| Crystal | Space group | Functional | Result | measured |
|---|---|---|---|---|
| MnNi₇As₂ | I4/mmm | r²SCAN | incompressibility 169 GPa | - |
| BaCdCl4 | I41/a | r²SCAN+U ΔSCF, scaled to measurement | est. first 4f-to-5d transition energy of Ce(III) in absorption 3.81 eV | - |
| SmAgO₂ | R-3m | the study of doping limits (r²SCAN, against HSE06's band edges) | CBM energy minus n-type Fermi-level pinning energy 1.48 eV; p-type Fermi-level pinning energy above the valence-band maximum 0.53 eV | - |
| wurtzite-derived magnesium germanium nitride | - | r²SCAN | crystallographic density Dx 4.42 g/cc; decomposition energy ΔEd (compound minus competing phases) -255 meV per atom; cohesive energy Ec 4.53 eV per atom | density 4.41 g/cm³ (X-ray density, X-ray powder diffraction) |